Computed values

Calculations on Na$_3$AgO (Pm$\bar{3}$m) with BLYP+D3(BJ) yield a hole mass (harmonic mean over directions) of 0.327 m_e.

With GLLB-SC, we obtain for ZnSiCS (R3m) a hole mass (harmonic mean over directions) of 0.505 m_e.

Calculations on NaLiS$_2$ (C2/m) with DFT-LDA (remark: doubtful) yield a hole mass (harmonic mean over directions) of 1.230 m_e.

Calculations on Ga2TeSe (P-3m1) with DFT-LDA (remark: doubtful: the gap is so narrow that the bands may be inverted) yield a hole mass (harmonic mean over directions) of 0.074 m_e.

With DFT (PBEsol), we obtain for sulvanite Cu$_3$VS$_4$ a hole mass (harmonic mean over directions) of 0.698 m_e.

Calculations on a nanosheet of CdPb$_3$O$_4$ (P4mm) (1 layer) with rev-vdW-DF2 yield a hole mass (harmonic mean over directions) of 0.656 m_e.

With RPBE, we obtain for Sc2InGaO6 (R3) (remark: doubtful) a hole mass (harmonic mean over directions) of 2.062 m_e.

With DFT (PBE), we obtain for ScAlO3 (R-3) a hole mass (harmonic mean over directions) of 2.071 m_e, a shear modulus (Hill average) of 96.38 GPa, a Young's modulus (Hill average) of 248.7 GPa, an elastic constant C11 of 350.6 GPa and an elastic constant C12 of 158.6 GPa. When ScAlO3 (perovskite, Pnma) is measured, the shear modulus is 140 GPa (isotropic aggregate value).

With DFT (PBEsol), we obtain for SnSiGeN$_4$ (Pm) (remark: doubtful: two programs disagree under PBEsol) a hole mass (harmonic mean over directions) of 3.565 m_e.

With DFT (PBEsol), we obtain for In3GaAl4O12 (R3) a hole mass (harmonic mean over directions) of 2.527 m_e.

With DFT-LDA, we obtain for MgZnCl4 (Pc) a hole mass (harmonic mean over directions) of 1.165 m_e.

With revPBE, we obtain for La$_2$InGaO$_6$ (R$\bar{3}$) a hole mass (harmonic mean over directions) of 1.775 m_e and a highest zone-centre vibration of the computed cell of 611.9 cm⁻¹.

Calculations on YInZn2Si2N6 (P1) with DFT (r2SCAN) (remark: doubtful) yield a hole mass (harmonic mean over directions) of 1.425 m_e.

Calculations on In$_3$Al$_4$GaAs$_8$ (Amm2) with DFT-LDA yield a hole mass (harmonic mean over directions) of 0.128 m_e and an energy of mixing from In3Ga5As8 and In3Al5As8 in the Amm2 structure of -0.115 meV/atom.

Calculations on Ta$_2$NbN$_5$ (Cmc2$_1$) with DFT (PBE) yield a hole mass (harmonic mean over directions) of 0.559 m_e.

Calculations on ZrGeHf$_4$O$_{12}$ (I222) with DFT (PBE) (remark: doubtful) yield a hole mass (harmonic mean over directions) of 2.742 m_e.

With rSCAN, we obtain for InGaBAl$_3$P$_6$ (Cm) a hole mass (harmonic mean over directions) of 0.354 m_e.

Calculations on Sr2CaGa3Ge3H3 (R3) with DFT (PBEsol) yield a hole mass (harmonic mean over directions) of 0.194 m_e, a shear modulus (Hill average) of 42.60 GPa, a Young's modulus (Hill average) of 101.0 GPa, a highest zone-centre vibration of the computed cell of 1158 cm⁻¹, an energy of mixing from CaGaGeH and SrGaGeH in the P3m1 structure of 1.389 meV/atom and a Poisson's ratio (Hill average) of 0.185.

Calculations on CuGaSeTe (Cc) with DFT (PBEsol) (remark: doubtful: the gap is so narrow that the bands may be inverted) yield a hole mass (harmonic mean over directions) of 0.087 m_e.

With DFT (PBEsol), we obtain for corundum-type Lu$_2$S$_3$ a hole mass (harmonic mean over directions) of 0.482 m_e.

Calculations on LiS (P6$_3$/mmc) with DFT (PBE) yield a hole mass (harmonic mean over directions) of 0.887 m_e and a highest zone-centre vibration of the computed cell of 447.6 cm⁻¹.

Calculations on Sb$_4$Se$_3$Te$_3$ (Pmn2$_1$) with DFT-LDA (remark: doubtful: the gap is so narrow that the bands may be inverted) yield a hole mass (harmonic mean over directions) of 0.712 m_e.

Calculations on Tl$_2$ScAlF$_8$ (I4/mmm) with DFT (PBE) yield a hole mass (harmonic mean over directions) of 1.482 m_e.

Calculations on Al$_4$SnGeSi$_2$O$_{14}$ (Cm) with DFT (r2SCAN) (remark: doubtful) yield a hole mass (harmonic mean over directions) of 2.529 m_e.

With r2SCAN+D3(BJ), we obtain for a nanosheet of InBr$_3$ (C2/m) (1 layer) (remark: doubtful) a hole mass (harmonic mean over directions) of 0.966 m_e.

With rVV10, we obtain for a nanosheet of MoO$_3$-II (P2$_1$/m) (3 layers) a hole mass (harmonic mean over directions) of 1.211 m_e.

Calculations on BiSbSTe$_2$ (R3m) with DFT-LDA yield a hole mass (harmonic mean over directions) of 0.151 m_e.

With DFT (PBE), we obtain for Ca$_4$AsSbO (I4mm) a hole mass (harmonic mean over directions) of 0.301 m_e.

With r2SCAN+D3(BJ), we obtain for a nanosheet of CdI2-type MgI$_2$ (2 layers) a hole mass (harmonic mean over directions) of 0.709 m_e.

Calculations on Mg3ZnTeSe3 (Imma) with optB88-vdW yield a hole mass (harmonic mean over directions) of 0.545 m_e.

With DFT-LDA, we obtain for AgAlCl$_4$ (P$\bar{1}$) (remark: doubtful) a hole mass (harmonic mean over directions) of 2.951 m_e.

Calculations on a nanosheet of Ga$_4$Se$_3$S (Cm) (2 layers) with GLLB-SC yield a hole mass (harmonic mean over directions) of 2.981 m_e.